Simulation summary

Formula & Case & Theory & Remark & Result \\
\hline
gaseous OsO2 & name: osmium dioxide & r2SCAN-D4//ωB97X-D3(BJ) & - & vertical ionization energy 10.20 eV \\
gaseous GaFBr2 & name: dibromofluorogallium & r2SCAN-D4//ωB97X-D3(BJ) & this method's mean absolute error is over its lab check's limit & vertical ionization energy 10.79 eV \\
gaseous Si(CH2SiMe3)Cl3 & name: trichloro(trimethylsilylmethyl)silane & B2GP-PLYP-D3(BJ)//ωB97X-D3(BJ) & not checked against measurements & vertical ionization energy 10.46 eV; adiabatic IE 9.42 eV; anion vertical electron detachment energy (VEDE) 2.54 eV \\
gaseous AlHBr & name: bromohydridoaluminium & ωB97M-V//ωB97X-D3(BJ) & not checked against measurements & vertical ionization energy 8.08 eV; vertical electron affinity EA_v 1.29 eV; adiabatic electron affinity 1.77 eV; anion vertical electron detachment energy (VEDE) 2.13 eV \\
gaseous HfF4(py) & name: tetrafluoro(pyridine)hafnium & PBE0-D3(BJ)//ωB97X-D3(BJ) & not checked against measurements & vertical ionization energy 10.61 eV; ionization energy (adiabatic, cation in loosely held pieces) 9.79 eV; vertical electron affinity EA_v 0.51 eV; adiabatic electron affinity 1.10 eV; anion vertical electron detachment energy (VEDE) 1.75 eV \\
gaseous GeCl2(NMe2)2 & name: dichlorobis(dimethylamino)germane & PBE0-D3(BJ)//ωB97X-D3(BJ) & not checked against measurements & vertical ionization energy 8.35 eV; adiabatic IE 7.87 eV; adiabatic electron affinity 0.93 eV; anion vertical electron detachment energy (VEDE) 2.51 eV \\
gaseous SiF2(NH3) & name: amminedifluorosilicon & B2GP-PLYP-D3(BJ)//ωB97X-D3(BJ) & not checked against measurements & vertical ionization energy 8.72 eV; adiabatic IE 7.90 eV \\
gaseous TiCpMe2 & name: (cyclopentadienyl)dimethyltitanium & ωB97M-V//ωB97X-D3(BJ) & not checked against measurements & vertical ionization energy 7.00 eV; adiabatic IE 6.77 eV; vertical electron affinity EA_v 0.26 eV; adiabatic electron affinity 0.63 eV; anion vertical electron detachment energy (VEDE) 0.82 eV \\
gaseous S(O)H2 & name: dihydridooxosulfur & B2GP-PLYP-D3(BJ)//ωB97X-D3(BJ) & - & vertical ionization energy 10.25 eV \\
gaseous Co(NO) & name: nitrosylcobalt & ωB97M-V//ωB97X-D3(BJ) & a ground state's spin is unsure; spin-contaminated; lacks the spin-orbit correction; a species has a lower electronic state than the one used; not a one-electron transition, so may not be a spectrum's first strong band & vertical ionization energy 8.02 eV \\
gaseous Mg(allyl) & name: (allyl)magnesium & CCSD(T)//ωB97X-D3(BJ) & not checked against measurements & vertical ionization energy 6.85 eV; adiabatic IE 6.63 eV; vertical electron affinity EA_v 0.93 eV; adiabatic electron affinity 1.05 eV; anion vertical electron detachment energy (VEDE) 1.68 eV \\
gaseous Ga(Me-amd) & name: (N,N'-dimethylacetamidinato)gallium & CCSD(T)//ωB97X-D3(BJ) & not checked against measurements & vertical ionization energy 7.70 eV; adiabatic IE 7.34 eV \\
gaseous SiMe3(NEt2) & name: (diethylamino)trimethylsilane & B2GP-PLYP-D3(BJ)//ωB97X-D3(BJ) & not checked against measurements & vertical ionization energy 7.75 eV; adiabatic IE 7.36 eV \\
gaseous Nb(NH2)2 & name: diamidoniobium & PBE0-D3(BJ)//ωB97X-D3(BJ) & not checked against measurements & vertical ionization energy 6.79 eV; adiabatic IE 6.33 eV; vertical electron affinity EA_v 0.20 eV; adiabatic electron affinity 0.27 eV; anion vertical electron detachment energy (VEDE) 0.28 eV \\
gaseous MoO(NMe2) & name: (dimethylamido)oxomolybdenum & ωB97M-V//ωB97X-D3(BJ) & not checked against measurements & vertical ionization energy 7.22 eV; adiabatic IE 7.11 eV; vertical electron affinity EA_v 0.76 eV; adiabatic electron affinity 0.85 eV; anion vertical electron detachment energy (VEDE) 0.87 eV \\
gaseous PF2Br & name: bromodifluorophosphine & B2GP-PLYP-D3(BJ)//ωB97X-D3(BJ) & - & vertical ionization energy 10.88 eV \\
gaseous MoCl5(NHtBu) & name: (tert-butylamido)pentachloromolybdenum & B2GP-PLYP-D3(BJ)//ωB97X-D3(BJ) & not checked against measurements; the neutral has a lower form & vertical ionization energy 9.91 eV; electron affinity (adiabatic, anion in loosely held pieces) 4.74 eV \\
gaseous BH3(SMe2) & name: (dimethyl sulfide)trihydridoboron & ωB97M-V//ωB97X-D3(BJ) & not checked against measurements & vertical ionization energy 10.14 eV; adiabatic IE 9.10 eV \\
gaseous WO2Br & name: bromodioxotungsten & ωB97M-V//ωB97X-D3(BJ) & not checked against measurements & vertical ionization energy 9.96 eV; adiabatic IE 9.45 eV; vertical electron affinity EA_v 2.46 eV; adiabatic electron affinity 2.63 eV; anion vertical electron detachment energy (VEDE) 2.74 eV \\
gaseous Ga(acac) & name: (acetylacetonato)gallium & B2GP-PLYP-D3(BJ)//ωB97X-D3(BJ) & not checked against measurements & vertical ionization energy 8.53 eV; adiabatic IE 7.85 eV; adiabatic electron affinity 0.16 eV; anion vertical electron detachment energy (VEDE) 0.48 eV \\
gaseous Si(OMe)(OEt) & name: ethoxo(methoxo)silicon & CCSD(T)//ωB97X-D3(BJ) & not checked against measurements & vertical ionization energy 9.17 eV; adiabatic IE 8.49 eV \\
gaseous Ca(allyl) & name: (allyl)calcium & ωB97M-V//ωB97X-D3(BJ) & not checked against measurements & vertical ionization energy 5.21 eV; adiabatic IE 5.15 eV; vertical electron affinity EA_v 0.74 eV; adiabatic electron affinity 0.84 eV; anion vertical electron detachment energy (VEDE) 0.86 eV \\
gaseous Sc(MeCp) & name: (methylcyclopentadienyl)scandium & B2GP-PLYP-D3(BJ)//ωB97X-D3(BJ) & not checked against measurements & vertical ionization energy 5.41 eV; adiabatic IE 5.38 eV; vertical electron affinity EA_v 0.51 eV; adiabatic electron affinity 0.61 eV; anion vertical electron detachment energy (VEDE) 0.60 eV \\
gaseous Ru(CO)3(PMe3) & name: tricarbonyl(trimethylphosphine)ruthenium & PBE0-D3(BJ)//ωB97X-D3(BJ) & not checked against measurements & vertical ionization energy 7.38 eV; adiabatic IE 6.50 eV; vertical electron affinity EA_v 0.73 eV; adiabatic electron affinity 1.23 eV; anion vertical electron detachment energy (VEDE) 1.99 eV \\
gaseous Si(OtBu)2 & name: bis(tert-butoxo)silicon & PBE0-D3(BJ)//ωB97X-D3(BJ) & not checked against measurements & vertical ionization energy 8.28 eV; adiabatic IE 7.71 eV \\
gaseous Ge(OMe)4 & name: tetramethoxygermane & PBE0-D3(BJ)//ωB97X-D3(BJ) & not checked against measurements & vertical ionization energy 9.82 eV; adiabatic IE 9.32 eV; adiabatic electron affinity 0.05 eV; anion vertical electron detachment energy (VEDE) 1.99 eV \\
gaseous PbCl4 & name: lead tetrachloride & CCSD(T)//ωB97X-D3(BJ) & not checked against measurements & vertical ionization energy 12.04 eV; adiabatic IE 11.12 eV; vertical electron affinity EA_v 2.74 eV; adiabatic electron affinity 3.67 eV; anion vertical electron detachment energy (VEDE) 4.31 eV \\
gaseous HSO2 & name: hydridodioxosulfur & PBE0-D3(BJ)//ωB97X-D3(BJ) & not checked against measurements & vertical ionization energy 10.76 eV; IP_ad (cation rearranges during geometry optimization) 8.11 eV; vertical electron affinity EA_v 1.86 eV; anion vertical electron detachment energy (VEDE) 2.71 eV \\
gaseous VCl4 & name: vanadium tetrachloride & r2SCAN-D4//ωB97X-D3(BJ) & not checked against measurements & vertical ionization energy 8.86 eV; adiabatic IE 8.80 eV; vertical electron affinity EA_v 3.09 eV; adiabatic electron affinity 3.58 eV; anion vertical electron detachment energy (VEDE) 3.89 eV \\
gaseous WF3(NH2) & name: amidotrifluorotungsten & PBE0-D3(BJ)//ωB97X-D3(BJ) & not checked against measurements & vertical ionization energy 8.84 eV; adiabatic IE 7.55 eV; vertical electron affinity EA_v 1.07 eV; adiabatic electron affinity 1.37 eV; anion vertical electron detachment energy (VEDE) 1.70 eV \\
gaseous InH2(tBu) & name: (tert-butyl)dihydridoindium & PBE0-D3(BJ)//ωB97X-D3(BJ) & not checked against measurements & vertical ionization energy 8.36 eV; adiabatic IE 7.38 eV; vertical electron affinity EA_v 0.25 eV; adiabatic electron affinity 0.61 eV; anion vertical electron detachment energy (VEDE) 1.25 eV \\
gaseous SiF2Cl2 & name: dichlorodifluorosilane & PBE0-D3(BJ)//ωB97X-D3(BJ) & - & vertical ionization energy 12.23 eV; adiabatic IE 11.75 eV \\